crystal & space group & system & theory & theoretical Eg^dir [eV] & expt. \\
\hline
4H-SiC & P63mc & (10-10) surface, 10.7 Å film, hydrogen-capped & DFT-LDA & 2.612 & bulk SiC (cubic, F-43m): smallest direct gap = 6.0 eV (300 K) \\
ordered In0.25Ga0.25Al0.5N (100) surface & I-4, no. 82 & film thickness 4.5 Å & r²SCAN & 1.154 & - \\